First-principles data

crystal  system  functional  remark  result
elementary step *SiBr₃I → *SiBr₂I + *Br on tetragonal-phase MoSi₂(110) with mixed Mo/Si termination  -  harmonic transition-state theory on r2SCAN+rVV10//rev-vdW-DF2  the same calculation in rev-vdW-DF2 missed its lab check on barriers; the barrier may be too low, as DFT didn't follow the whole path  log₁₀ of the forward rate constant kf (s⁻¹) at 200 °C 9.0; log₁₀ of the forward rate constant kf (s⁻¹) at 300 °C 9.6; log₁₀ of the forward rate constant kf (s⁻¹) at 400 °C 10.0; log10(k_rev/s⁻¹) at 300 °C, per site at unit coverages 2.9; log10 of the reactive sticking coefficient at 300 °C 0.0
amorphous SiO2 with 4.1 OH per nm²  band of the antisymmetric Si-C stretch of CH3 bonded to Si (mixed with the rock of CH3 bonded to Si; motion of the slab's own bonds; 2 modes per cell) at the reacting site after the step O-H* + SiMe3Cl → O-SiMe3* + HCl, 1.5 nm² cell  DFT (PBEsol)  one small patch, and a learned potential made the glass; the product may have lower forms  average interatomic distance in the bonds that stretch 1.869 Å